Computed values

Compound; Symmetry; Case; Functional; Remark; Result
indium phosphide InP; F-43m; substitutional Al on the In site at the In-core 30° Shockley partial, Burgers vector 1/6⟨112⟩, line along ⟨110⟩, glide plane (111), core structure: glide set, with its core atoms paired along the line, one defect per 16.7 Å of line; HSE06 on r2SCAN geometries; the same calculation in r2SCAN missed its lab check in Si; "defect–dislocation binding energy at E_F = E_V + 0.83 eV, positive for attraction 0.16 eV; defect–dislocation binding energy at E_F = E_V + 1.33 eV, positive for attraction 0.14 eV"
S adatom on the Sc-terminated ScSi(010) surface; -; c < a < b setting, S coverage 1.7 nm⁻², lowest-energy site; rev-vdW-DF2; this method missed its lab check on pure metals; adsorption energy of S relative to H2S(g) − H2(g) (negative = exothermic) -2.27 eV
bixbyite In2O3(111) with a bridging hydroxyl coverage of 3.4 OH/nm²; -; reaction O-H* + WF6 → O-WF5* + HF (first ligand exchange), cell cross-section 1.78 nm² parallel to the surface; r2SCAN+rVV10; other bonds change too; "net charge of the reacting H atom from Bader analysis of the transition state 0.69 e; net charge of the reacting W atom from Bader analysis of the transition state 3.38 e; net charge of the reacting F atom from Bader analysis of the transition state -0.76 e"
bare AlN(10-10); -; C atom (bonded to 2 H, C and Ga, and to Al of the surface) of intact adsorbed GaEt3, coverage 1.08 per nm²; r2SCAN ΔSCF on r2SCAN+rVV10 geometries; "its lab check passed, but had no case like this; at best metastable, as a reacted form is lower"; C 1s core ionization energy (relative to the vacuum level of the surface with no adsorbate, calibrated using one experimental peak) 289.05 eV
iron segregated at the Mo(001)∥TiN(001) coincidence interface; -; 1 solute per 0.79 nm², 8:9 surface unit cell match, twist angle 45°, TiN strain -0.7% and -0.7%; r²SCAN; "not checked against measurements; an idealized interface, with no sites tried inside the TiN"; segregation energy at the most stable site, relative to a substitutional site in bulk Mo (negative = favorable segregation) -1.53 eV
bare Nb(110); -; ordered monolayer of the carboxylic acid C13H26O2 (R-COOH → RCOO* + ½ H2, R = dodecyl), 3.72 molecules per nm², 2 per cell; rev-vdW-DF2; "not checked against measurements; a carboxylate has bent over, and binds through its carbon too"; "reaction energy per molecule relative to the uncoated surface and gas-phase molecules (negative = favorable) -4.20 eV; area-normalized reaction energy with respect to the uncoated substrate and the vapor (negative values favorable) -15.6 eV/nm²"
clean Cu(111) surface; -; "C atom (in C3NiO3; bonded to O and Ni; one of 3 alike) of the adsorbed product of the step Ni(CO)4 → Ni(CO)3* + CO*, coverage 1.14 × 10¹⁴ cm⁻²"; RPBE ΔSCF on r2SCAN+rVV10 geometries; "not checked against measurements; the product may have lower forms"; C 1s CLS with the bare substrate's work function added, vs. gaseous Ni(CO)4 (C site bonded to O and Ni) -3.11 eV
hydroxylated wz-ZnO(0001) (5.6 μ-OH nm⁻²); -; adsorbed product of the step OH* + H2S → SH* + H2O, coverage 0.92 × 10¹⁴ cm⁻²; r2SCAN on r2SCAN+rVV10 geometries; "the slab has an unscreened polarization field; the product may have lower forms"; adsorption-induced vacuum level shift ΔE_vac (relative to the surface without adsorbate) 1.01 eV
reaction Ir(acac)(CO)2* → Ir(CH3C(O)CC(CH3)O)(CO)2* + H* on Ir(211) precovered with 1.6 acac per nm²; -; 1.82 nm² cell, acac: acetylacetonate; RPBE//rev-vdW-DF2; "the layer rearranges into a higher form than its reference, and a lower one may exist; the layer has a lower arrangement that the search missed; the search may have missed a lower arrangement of the layer"; forward activation barrier from the adsorbed reactant 0.18 eV
ferroelectric LiTaO3; -; Ni-for-Ta substitution, using elemental reference phases for the atomic chemical potentials; HSE; "a hybrid suits this metal reservoir poorly; not checked against measurements"; "formation energy (E_F = E_g/2) 8.03 eV; ground-state defect charge for E_F − E_V = E_g/2 -3 e; formation energy E_f of the defect with charge +3 for a Fermi level at the top of the valence band 7.28 eV; formation energy E_f of the defect with charge +2 for a Fermi level at the top of the valence band 8.29 eV; formation energy E_f of the defect with charge +1 for a Fermi level at the top of the valence band 9.49 eV; formation energy E_f of the defect with charge -1 for a Fermi level at the top of the valence band 12.56 eV"
o-phase Hf0.5Zr0.5O2(100) on an amorphous SiO2 layer; -; "added F atom (bonded to 1 Zr at 2.07 Å and 1 Hf at 2.08 Å with an angle of 116°; 0.2 Å into the orthorhombic Hf0.5Zr0.5O2 from the interface) at an O vacancy with added 2 F (charge +1; spin moment 1 μB; at the interface) in a stack"; HSE; "one small model of the interface; the alloy is an ordered stand-in"; ground-state intrinsic atomic orbital charge q_IAO of F -0.47 e
rutile-type SnO2(110) with an adsorbed coverage of 14.0 H per nm² on the initially bare surface; -; simulation cell with a 1.29 nm² cross-section parallel to the surface; r2SCAN+rVV10; "a rebuilt layer, which a real surface needn't reach; electrons probably enter the slab's conduction band, so it's sensitive to the cell and method; sensitive to the slab's thickness"; "mean Bader charge before the modification, lifted surface O bonded to 2 H of the added atoms -1.26 e; mean Bader charge after the modification, lifted surface O bonded to 2 H of the added atoms -1.26 e; mean interatomic distance r(O–Sn) in the unmodified structure for back bonds that remain intact when surface O binds 2 added H and is lifted 1.978 Å; average length of the intact O–Sn back bonds after surface modification (lifted surface O bonded to 2 added H) 2.230 Å"
substitutional H at a lattice site 4.0 Å below the ferromagnetic Ni(111) surface; -; H displaced to one side of the vacant site, energy includes forming the vacancy; rev-vdW-DF2; this method missed its lab check on pure metals; energy to substitute H for Ni, with H from ½ H2(g) and Ni returned to ferromagnetic Ni(s) 1.40 eV
bare Ru(0001); -; "C atom (in C7H9Ru; bonded to 3 C and Ru) of the adsorbed product of the step Ru(EtCp)2 → Ru(EtCp)* + EtCp*, coverage 0.99 per nm²"; r2SCAN+rVV10; the product may have lower forms; "C-C bond length (min) 1.43 Å; upper end of the C–C bond-length range 1.50 Å; r(C-Ru) 2.31 Å; perpendicular height above the outermost heavy atom of the adsorbate-free substrate 3.8 Å"
amorphous InGaZnO_x (In/Ga/Zn molar ratio 2/1/3); -; O atom (neighbours Ga at 1.90 Å (which has 5 O), Zn at 1.99 Å (4 O), Zn at 2.03 Å (4 O), In at 2.61 Å (6 O)), sample 1, generated by quenching, no defect introduced, smeared by 1 eV, energy axis anchored to the peak position measured for ZnO; r2SCAN with a full core hole; "not checked against measurements; a learned potential made the glass"; "O K-edge absorption cross section at the 1st of 3 peaks 1.10 Mb; maximum cross-section σ_max of O K-edge absorption peak 2 of 3 0.85 Mb; O K-edge NEXAFS cross section at the 3rd of 3 maxima 0.39 Mb"
wurtzite GaN co-doped with Ca (8.33% of cation sites) and Nb (4.17% of cation sites); -; zero external stress, single Ga42Ca4Nb2N48 SQS cell, concerted ferroelectric switching via layered hexagonal geometry; r²SCAN; not checked against measurements; "ferroelectric switching barrier 381.0 meV per formula unit; energy difference between the reversed and initial states at fixed dopant positions 4.6 meV per formula unit; ferroelectric polarization P_s along c, half of the total reversal 2P_s 126.0 μC/cm²"